At the DFT-r2SCAN level, K6 Pb1 Se4 in P63mc, No. 186 shows a compression modulus of 17 GPa. At the DFT-r2SCAN level, the (401) surface of Ca4Cu in C2/m shows a specific surface energy of 0.51 J m-2.